1. diamond cubic silicon, (In_Si–F_i) defect complex, charge 0, atom: F with 1 Si at 1.65 Å and 1 In at 2.16 Å, part of the defect: HSE06 ΔSCF on r2SCAN geometries (remark: such values missed their lab check, which had only other elements; one k-point can split like atoms by about 0.3 eV) core-level F 1s binding-energy shift (relative to interstitial F at charge +1) -1.74 eV
2. scandium and niobium co-doped HfO2, monoclinic P21/c polymorph, 6.25% and 6.25% of cation sites respectively, relaxed lattice parameters and positions (zero stress), one Hf28Sc2Nb2O64 SQS, no configurational averaging: PBEsol (remark: not checked against measurements) mean optical permittivity 5.09
3. clean Cu(111) surface, RuO4 adsorbed on a full inhibitor layer of 1,3-dimethylimidazol-2-ylidene (bound by IMe → C5H7N2* + ½ H2; 3.4 per nm²), less one molecule per cell,, simulation cell cross-section 1.48 nm²: r2SCAN+rVV10 (remark: the inhibitors move aside, over an unknown barrier) shortest distance from the molecule's O to the surface's Cu 1.98 Å, height of the precursor's Ru above the undisturbed layer's top heavy atom -1.9 Å, net Bader charge of the adsorbed molecule -2.25 e
4. clean TiN(100) surface, tricarbonyl(cycloheptatriene)molybdenum adsorbed, supercell area 1.16 nm², p_gas = 10 Pa: transition-state theory on r2SCAN+rVV10 (remark: not checked against measurements; the adsorbed molecule has a nearly broken bond) log10 of the equilibrium fractional coverage by the intact molecule, ignoring reactions (250 °C) 0.0
5. bare Ir(111), C atom (bonded to 3 H and N; one of 6 alike) of intact adsorbed SiH(NMe2)3, coverage 0.98 per nm²: RPBE ΔSCF on r2SCAN+rVV10 geometries (remark: its lab check passed, but had no case like this; at best metastable, as a reacted form is lower) core-level C 1s binding energy (from the Fermi level, calibrated to one measured line) 285.25 eV
6. a-Si3N4 with 4.3 F/nm² and 4.3 NH/nm², reaction N-H* + SiMe3(NMe2) → N-SiMe3* + HNMe2 (SiMe3(NMe2) = (dimethylamino)trimethylsilane), supercell area 1.16 nm², p_gas = 10 Pa: transition-state theory on ωB97M-V//r2SCAN+rVV10 (remark: r2SCAN+rVV10 missed its lab check on sticking probabilities; its edge-sharing tetrahedra may be unusually reactive; one patch of a glass that a learned potential made; the slab has a lower form) log10 of the net rate per site in s⁻¹, ignoring competing reactions (150 °C) -7.6, log10 of the net rate per site in s⁻¹, ignoring competing reactions (250 °C) -6.6, log10 of the net rate per site in s⁻¹, ignoring competing reactions (350 °C) -5.9, log10 of the net rate per site in s⁻¹, ignoring competing reactions (450 °C) -5.3
7. gas-phase reaction FeF2 → FeF + F: a collision-limit estimate on CCSD(T)//PBE0-D3(BJ) (remark: not checked against measurements; a ground state's spin is unsure) log10 of an upper bound on the high-pressure rate constant in s⁻¹ (200 °C) -44.7, log10 of an upper bound on the high-pressure rate constant in s⁻¹ (300 °C) -34.0, log10 of an upper bound on the high-pressure rate constant in s⁻¹ (400 °C) -26.5
8. one iridium atom on an unsupported, defect-free monolayer of 1T-HfS2: rev-vdW-DF2 on r2SCAN+rVV10 geometries (remark: not checked against measurements; may not be converged) barrier to pass through the sheet from where it lands 1.95 eV
9. single Mo adatom on Mo(110) with 25% of the surface-layer atoms replaced by In: r2SCAN+rVV10 (remark: the added element's arrangement is assumed) distance to the nearest Mo atom (at its lowest site) 2.42 Å, height above the clean surface's outermost atom (at its lowest site) 1.17 Å, Bader charge (at its lowest site) -0.09 e, magnitude of its Hirshfeld spin moment (at its lowest site) 0.00 μB
10. the reaction Rh(CH3)Cl2* → RhCl2* + CH3* on Rh(111): r2SCAN+rVV10//rev-vdW-DF2 (remark: the same calculation in rev-vdW-DF2 missed its lab check; the slab's lower magnetic state isn't used) activation barrier from the adsorbed reactant 0.34 eV
11. the reaction Al(N(CH3)2)F* → AlF* + N(CH3)2* on Al/Rh-terminated RhAl(110): optB88-vdW//rev-vdW-DF2 (remark: this method puts whole depositions too far uphill) reaction energy (each species adsorbed separately) 0.52 eV
12. (101) surface of α-cristobalite SiO2 with a single-silanol density of 4.9 nm⁻², etch step (*O)3SiF + HCl(g) + H2O(g) → (*O)2SiClF + *OH + H2O(g) (HCl breaking the Si-O back bond, with H2O as the proton's relay), supercell cross-section 1.63 nm²: HSE06-D3(BJ)//r2SCAN+rVV10 with a CCSD(T) cluster correction (remark: not checked against measurements; a better way to the gas may need less) desorption energy of the gaseous product 0.53 eV
13. a-InGaZnO (In:Ga:Zn = 4:1:1), O atom (bonded to 2 In and 1 Ga; 2.97 Å from the defect) at interstitial H (charge -1; as H on metal; nearest metals In at 1.9 Å, Zn at 2.0 Å, In at 2.0 Å, Ga at 3.2 Å and In at 3.5 Å): r2SCAN (remark: such values missed their lab check; a learned potential made the glass; usually not the lowest form at this charge) quadrupole coupling C_Q of ¹⁷O 5.79 MHz, field-gradient asymmetry η 0.38
14. monoclinic zirconia (P21/c), point defect Fe_Zr: HSE06 (remark: a further charge may be stable; this method missed its lab check) highest stable charge 2 e, lowest stable charge -2 e
15. single Au adatom on free-standing pristine monolayer 1H-WSe2 under 4% biaxial tensile strain, at the relaxed adatom position: r2SCAN+rVV10 (remark: this method missed its lab check) distance from the sheet's mid-plane 3.65 Å
16. Mg-Hf co-doped wurtzite AlN with 16.7% Mg and 16.7% Hf on the cation sites, (0001) layer biaxially strained by +1%, one Al32Mg8Hf8N48 quasirandom cell, no configurational averaging: r2SCAN (remark: not checked against measurements) lattice constant a 3.272 Å, lattice constant c 4.992 Å